Simulation summary

A freestanding 2.87-nm-thick (100)-oriented thin film of ScAl in Pm-3m (atomic layers: 17, termination: Al on both faces) was studied in RPBE on rescaled r²SCAN geometries (remark: this method missed its lab check on elements' work functions), where its work function Φ equals 3.74 eV.
Within r²SCAN-D4/SMD//B3LYP-D4, aq. H2O2 oxidation of Ge(SiH3)(OH)2-SiH3 (Ge-Si bond, SiGe cluster model) (no additional explicit water molecules, 1 M etchant, stepwise oxidation) (remark: this method missed its lab check; the change with temperature is unreliable; ωB97M-V's barriers for Ge and SiGe are far above those from measured etch rates) is found to have a base-10 logarithm of the per-bond Eyring rate in s⁻¹ at 80 °C and an etchant concentration of 1 mol L⁻¹ of -3.6.